Simulation summary

SOGGA run on Rb2K2BeAs2, (11-20) film, about 8 Å thick (on the ordered crystal's own axes), with Fe for the outermost Be finished: ionization potential = 2.56 eV
SCAN run on rhombohedral PbSnTe₂ [No. 166], (112̄0)-oriented surface, 4.5 Å thick film finished: calculated smallest direct gap = 1.110 eV
PET-MAD-S 1.6 (machine-learned potential) run on tetragonal PdTl₂Br₂Cl₄ [No. 139], (100)-oriented surface, 10.4 Å thick film finished: surface energy = 0.12 J/m²
r2SCAN+rVV10 run on rhombohedral KN₃ [No. 166], (112̄0)-oriented surface, 8.3 Å thick film finished: electron affinity = 0.72 eV
r2SCAN+SOC run on orthorhombic LaTiO₃ [No. 62], Ag_Ti defect, 1 in every 8 substituted (remark: doubtful: it includes the strain energy of another functional's geometry) finished: substitution energy = 4.35 eV
r2SCAN run on tetragonal Ca₂Pt₄Zn₃Sn [No. 115], v_Ca⁰ defect, 30-atom host supercell finished: density of states within about 0.4 eV of the Fermi level = 0.341 states/eV per atom
r2SCAN run on trigonal Ti₆Pb₂O [No. 164], Bi_Pb defect, 1 in every 6 substituted finished: density of states within about 0.4 eV of the Fermi level = 0.938 states/eV per atom
PBEsol run on triclinic CoNiPt₂ [No. 2] finished: formation energy = -0.06 eV per atom
r2SCAN-L run on tetragonal ZrIrIn₅ [No. 123], Hf_Zr defect, 1 in every 4 substituted finished: density of states within about 0.4 eV of the Fermi level = 0.435 states/eV per atom
vdW-DF-cx run on cubic Ir₆Al₂B [No. 225], (111)-oriented surface, 18.1 Å thick film finished: density of states within about 0.2 eV of the Fermi level = 0.644 states/eV per atom
r2SCAN run on tetragonal PdGa₅ [No. 140], Au_Pd defect, 1 in every 4 substituted (remark: doubtful) finished: density of states within about 0.4 eV of the Fermi level = 0.211 states/eV per atom
PBE0 run on triclinic GeSnSiC₃ [No. 1] finished: calculated band gap = 1.29 eV
vdW-DF3-opt2 run on orthorhombic Ti₃ZnO [No. 63], v_Ti⁰ defect (site 2 of 2), supercell size: 30 atoms, reference: pure elements (remark: doubtful: it includes the strain energy of another functional's geometry) finished: formation energy = 2.31 eV
optB88-vdW run on orthorhombic CdHgSnSiP₄ [No. 40] finished: calculated band gap = 0.00 eV
HSE06 run on triclinic BaSi₇P₁₀ [No. 1], Se_P defect (site 4 of 10), with 5% selenium finished: calculated widest gap near the Fermi level = 1.213 eV, calculated gap between filled and empty levels = 0.000 eV
HISS+SOC run on In4GaP4Sb [Imm2], (010) surface, 6.3 Å film (remark: doubtful: it includes the strain energy of another functional's geometry) finished: surface energy = 0.74 J/m²
PBEsol run on trigonal Cd₆S₂Se₃Te [No. 157] finished: hole mass (harmonic mean over directions) = 0.234 m_e, shear modulus (Hill average) = 15.42 GPa, Young's modulus (Hill average) = 42.14 GPa, elastic constant C11 = 74.24 GPa, elastic constant C12 = 44.71 GPa
PBEsol run on La₂Ni₃Si₂, film, in (001) orientation,, approximately 12 Å thick, indexed in the unit cell of the ordered structure finished: work function = 3.79 eV
HSE12s run on tetragonal FeCoGa [No. 107], v_Fe⁰ defect, 27-atom host supercell finished: density of states within about 0.4 eV of the Fermi level = 0.228 states/eV per atom, spin polarisation near the Fermi level = -15.32 %, net spin moment of the cell = 40.1 μB, largest spin moment on one atom = 3.267 μB
LAK run on half-Heusler TiPtGe [No. 216], vanadium-on-Ti substitution, 1 in every 8 substituted (remark: doubtful: the run may have ended in a false, metastable or unconverged electronic or spin state) finished: calculated widest gap near the Fermi level = 0.393 eV, calculated gap between filled and empty levels = 0.000 eV
LDA run on orthorhombic Cd₂HgO₃ [No. 44] finished: formation energy = -0.83 eV per atom
HSE06 run on monoclinic Ga₅N₂As₃ [No. 5], v_Ga⁰ defect (site 1 of 3), 30-atom host supercell finished: calculated widest gap near the Fermi level = 1.129 eV, calculated gap between filled and empty levels = 0.000 eV
r2SCAN+D3(BJ) run on rhombohedral SnSe₂ [No. 166], free-standing 2D crystal, 5L finished: ionization potential = 6.29 eV
PBEsol run on monoclinic Hf₈C₂N₃ [No. 12], (110)-oriented surface, 11.0 Å thick film finished: work function = 3.15 eV
r2SCAN run on monoclinic ScIn₄N₅ [No. 8], (010)-oriented surface, 3.5 Å thick film finished: electron affinity = 3.47 eV
HSE06 run on MnPd2Ga [I4/mmm], (100) surface, 4.0 Å film (remark: doubtful: it includes the strain energy of another functional's geometry) finished: surface energy = 1.23 J/m²
GAM run on tetragonal NbRuC [No. 129] finished: calculated band gap = 0.00 eV
HSEsol run on tetragonal In₂Sn₂BiSb [No. 115] (remark: doubtful: it includes the strain energy of another functional's geometry) finished: energy of mixing from InSnBi and InSnSb in the F-43m structure = -1.506 meV/atom
r2SCAN+rVV10+SOC run on monoclinic La₂NiCuGe₄ [No. 5], Si_Ge defect (site 2 of 4), 1 in every 16 substituted finished: density of states within about 0.4 eV of the Fermi level = 0.335 states/eV per atom
LDA run on orthorhombic TiNb₅Mo₆ [No. 71], (001)-oriented surface, 20.3 Å thick film finished: work function = 4.39 eV
r2SCAN-L run on tetragonal Ta₃Pd₂ [No. 139], Au_Pd defect, with 25% gold finished: density of states within about 0.4 eV of the Fermi level = 0.712 states/eV per atom
PBEsol run on K4RuN6O12 [R-3], neutral K vacancy (site 2 of 2), 46-atom cell finished: net spin moment of the cell = 1 μB